compound; symmetry; functional; result
Zn4OF6; P6_3mc; DFT-r2SCAN; "mean Bader basin volume (Zn) 8.9 Å³; mean Bader basin volume (O) 10.0 Å³; mean Bader basin volume (F) 11.4 Å³"
SrAl2SnS6; C2/c; r2SCAN+rVV10; "mean Bader basin volume (Sr) 18.2 Å³; mean Bader basin volume (Al) 5.1 Å³; mean Bader basin volume (Sn) 15.8 Å³; mean Bader basin volume (S) 30.2 Å³"